Task: estimate the r2SCAN result for the 155Gd Mössbauer spectrum of Gd2ReC2 (Pnma).
Answer: mean IS (vs. SmPd$_{3}$ source) 0.41 mm/s

Q: What does r2SCAN give for the 155Gd Mössbauer spectrum of Gd$_{3}$IO$_{8}$ (No. 63)?
A: The mean IS (vs. SmPd$_{3}$ source) is 0.56 mm/s.

Q: What does r2SCAN give for the 155Gd Mössbauer spectrum of Gd$_{4}$Si$_{2}$O$_{7}$Se$_{3}$ (No. 141)?
A: The mean IS (vs. SmPd$_{3}$ source) is 0.60 mm/s.

Task: estimate the r2SCAN result for the 155Gd Mössbauer spectrum of Gd$_{2}$(CN$_{2}$)NCl (No. 65).
Answer: mean IS (vs. SmPd$_{3}$ source) 0.52 mm/s

Q: What does r2SCAN+rVV10 give for the 155Gd Mössbauer spectrum of ordered CsGdSe$_{1.5}$S$_{0.5}$ (No. 156)?
A: The mean IS (vs. SmPd$_{3}$ source) is 0.52 mm/s.

Task: estimate the r2SCAN result for the 155Gd Mössbauer spectrum of Gd$_{3}$Ir (No. 62).
Answer: mean IS (vs. SmPd$_{3}$ source) 0.05 mm/s

Q: What does r2SCAN give for the 155Gd Mössbauer spectrum of Ca3Gd4O9 (R3)?
A: The mean IS (vs. SmPd$_{3}$ source) is 0.43 mm/s.

Task: estimate the r2SCAN result for the 155Gd Mössbauer spectrum of LiGd4CuO8 (Cmmm).
Answer: mean IS (vs. SmPd$_{3}$ source) 0.52 mm/s

Q: What does r2SCAN give for the 155Gd Mössbauer spectrum of Gd2CuSi3 (Fmmm)?
A: The mean IS (vs. SmPd$_{3}$ source) is 0.58 mm/s.

Q: What does r2SCAN give for the 155Gd Mössbauer spectrum of Gd$_{3}$NiSi$_{2}$ (No. 62)?
A: The mean IS (vs. SmPd$_{3}$ source) is 0.36 mm/s.

Q: What does r2SCAN give for the 155Gd Mössbauer spectrum of RbGd$_{3}$F$_{10}$ (No. 186)?
A: The mean IS (vs. SmPd$_{3}$ source) is 0.60 mm/s.

Q: What does r2SCAN give for the 155Gd Mössbauer spectrum of Gd4O4Se3 (Amm2)?
A: The mean IS (vs. SmPd$_{3}$ source) is 0.53 mm/s.

Task: estimate the r2SCAN result for the 155Gd Mössbauer spectrum of monoclinic Gd$_{2}$WO$_{6}$.
Answer: mean IS (vs. SmPd$_{3}$ source) 0.56 mm/s

Q: What does r2SCAN give for the 155Gd Mössbauer spectrum of CaGd2O4 (Pnma)?
A: The mean IS (vs. SmPd$_{3}$ source) is 0.46 mm/s.

Task: estimate the r2SCAN result for the 155Gd Mössbauer spectrum of Gd$_{3}$Tl$_{5}$ (No. 63).
Answer: mean IS (vs. SmPd$_{3}$ source) 0.57 mm/s

Task: estimate the r2SCAN result for the 155Gd Mössbauer spectrum of Gd7LuO12 (I212121).
Answer: mean IS (vs. SmPd$_{3}$ source) 0.49 mm/s

Task: estimate the r2SCAN+rVV10 result for the 155Gd Mössbauer spectrum of Gd$_{6}$FeBi$_{2}$ (No. 189).
Answer: mean IS (vs. SmPd$_{3}$ source) 0.33 mm/s

Q: What does r2SCAN give for the 155Gd Mössbauer spectrum of Gd4NiO4Se4 (C2/m)?
A: The mean IS (vs. SmPd$_{3}$ source) is 0.53 mm/s.

Q: What does r2SCAN give for the 155Gd Mössbauer spectrum of Gd$_{4}$Zr$_{3}$O$_{12}$ (No. 1)?
A: The mean IS (vs. SmPd$_{3}$ source) is 0.51 mm/s.

Q: What does r2SCAN give for the 155Gd Mössbauer spectrum of ordered GdAgSe$_{0.5}$S$_{1.5}$ (No. 8)?
A: The mean IS (vs. SmPd$_{3}$ source) is 0.53 mm/s.

Task: estimate the r2SCAN+rVV10 result for the 155Gd Mössbauer spectrum of Gd$_{2}$NBr$_{3}$ (No. 2).
Answer: mean IS (vs. SmPd$_{3}$ source) 0.53 mm/s

Q: What does r2SCAN+rVV10 give for the 155Gd Mössbauer spectrum of Gd$_{6}$CoCl$_{10}$ (No. 2)?
A: The mean IS (vs. SmPd$_{3}$ source) is 0.52 mm/s.

Task: estimate the r2SCAN+rVV10 result for the 155Gd Mössbauer spectrum of BaGd$_{2}$Se$_{4}$ (No. 62).
Answer: mean IS (vs. SmPd$_{3}$ source) 0.51 mm/s

Task: estimate the r2SCAN result for the 155Gd Mössbauer spectrum of Gd3Au4Al2 (C2/m).
Answer: mean IS (vs. SmPd$_{3}$ source) 0.38 mm/s

Q: What does r2SCAN give for the 155Gd Mössbauer spectrum of Gd$_{2}$HfO$_{5}$ (No. 62)?
A: The mean IS (vs. SmPd$_{3}$ source) is 0.56 mm/s.

Q: What does r2SCAN give for the 155Gd Mössbauer spectrum of Gd$_{3}$YV$_{4}$O$_{16}$ (No. 21)?
A: The mean IS (vs. SmPd$_{3}$ source) is 0.60 mm/s.

Task: estimate the r2SCAN result for the 155Gd Mössbauer spectrum of Gd$_{3}$Ni$_{7}$B$_{2}$ (No. 194).
Answer: mean IS (vs. SmPd$_{3}$ source) 0.06 mm/s

Q: What does r2SCAN give for the 155Gd Mössbauer spectrum of NaGd$_{3}$Ti$_{2}$Sb$_{2}$O$_{14}$ (No. 12)?
A: The mean IS (vs. SmPd$_{3}$ source) is 0.60 mm/s.

Q: What does r2SCAN give for the 155Gd Mössbauer spectrum of Gd$_{2}$Fe$_{12}$P$_{7}$ (No. 6)?
A: The mean IS (vs. SmPd$_{3}$ source) is 0.53 mm/s.

Task: estimate the r2SCAN result for the 155Gd Mössbauer spectrum of Gd$_{3}$Ru$_{4}$Si$_{12}$ (No. 64).
Answer: mean IS (vs. SmPd$_{3}$ source) 0.53 mm/s

Q: What does r2SCAN give for the 155Gd Mössbauer spectrum of GdNi4B (P6/mmm)?
A: The mean IS (vs. SmPd$_{3}$ source) is 0.20 mm/s.